DFT results

We ran hybrid DFT (HSE06) on Ti5MoCN5 in P3m1 and found that its formation energy is -1.43 eV per atom.
When CaCuRuGe2 in I-4m2 is calculated with SCAN (remark: doubtful: it includes the strain energy of another functional's geometry), the formation energy is -0.48 eV per atom.
We ran WC on YLi4Ag in F-43m and found that its formation energy is 0.00 eV per atom.
We ran optB88-vdW on Hf2AlC in R3m (remark: doubtful: it includes the strain energy of another functional's geometry) and found that its formation energy is -0.76 eV per atom.
When Ba2Ag2AsP in P-6m2 is calculated with DFT (PBEsol), the formation energy is -0.79 eV per atom.
When CoGa2S4 in I-4 is calculated with DFT (PBEsol), the formation energy is -0.54 eV per atom.
We ran DFT (PBEsol) on Sr2MgAl3 in Cm and found that its formation energy is -0.20 eV per atom.
We ran hybrid DFT (HSE06) on KVTe3 in C2221 and found that its formation energy is -0.58 eV per atom.
When SrRuGe3 in I4mm is calculated with hybrid DFT (HSE06) (remark: doubtful: it includes the strain energy of another functional's geometry), the formation energy is -0.42 eV per atom.
When K2CaCl4 in C2/m is calculated with vdW-DF3-opt2, the formation energy is -2.36 eV per atom.
When Zn3Si2GeP6 in C2 is calculated with hybrid DFT (HSE06), the formation energy is -0.31 eV per atom.
When Li5PS in P4/mmm is calculated with SCAN (remark: doubtful: the cell isn't fully relaxed), the formation energy is -1.09 eV per atom.
When Ti4WV3C4 in R3m is calculated with SG4, the formation energy is -0.51 eV per atom.
When Y3PdAl3Si2 in P-62m is calculated with r2SCAN+SOC, the formation energy is -0.86 eV per atom.
We ran DFT (PBEsol) on Mg3ZnSeTe3 in Pm and found that its formation energy is -0.78 eV per atom.
We ran hybrid DFT (HSE06) on Pb2Cd2S3Te in Pm and found that its formation energy is -0.52 eV per atom.
We ran r2SCAN+SOC on BaMg2AgSi in I4mm and found that its formation energy is -0.32 eV per atom.
We ran DFT (r2SCAN) on SrSnH6 in Fm-3m and found that its formation energy is 0.05 eV per atom.
We ran MS2 on AuAlTe2 in I-42d (remark: doubtful: it includes the strain energy of another functional's geometry) and found that its formation energy is -0.30 eV per atom.
When HfZrGa2 in Amm2 is calculated with DFT (PBEsol), the formation energy is -0.63 eV per atom.
We ran MACE-MPA-0 (machine-learned potential) on Ta3Ir2NiZnAl2 in Amm2 and found that its formation energy is -0.54 eV per atom.
When Nb2V3Ni in R-3m is calculated with hybrid DFT (HSE06), the formation energy is -0.08 eV per atom.
We ran vdW-DF-cx on Si3GeC6 in Cm (remark: doubtful: it includes the strain energy of another functional's geometry) and found that its formation energy is 0.66 eV per atom.
When AlB3N3Sb in R3m is calculated with MACE-MPA-0 (machine-learned potential), the formation energy is -0.18 eV per atom.